monoclinic (P21/c) Hf0.5Zr0.5O2 with Ga on 3.12% of the cation sites, Sc on 3.12% of the cation sites and compensating vacancies on 1.56% of the O sites, stress-free, one quasi-random Hf15Zr15GaScO63 cell; DFT (LDA) (remark: not checked against measurements); calculated bandgap energy (counting any defect levels) 3.64 eV
a-In-Zn-O (cation ratio In:Zn = 1:2), H atom (neighbours In at 1.88 Å (which has 4 O), Zn at 2.00 Å (4 O), In at 2.24 Å (5 O); nearest O at 2.51 and 2.54 Å) at interstitial H (charge -1; as H on metal; nearest metals In at 1.9 Å, Zn at 2.0 Å, In at 2.2 Å, In at 3.2 Å and In at 3.2 Å); DFT-r2SCAN (remark: such values missed their lab check, which had only other elements; a learned potential made the glass; usually not the lowest form at this charge; the sign means little, as η is near 1); ²H C_Q 0.033 MHz; asymmetry parameter of the nuclear quadrupole interaction 0.89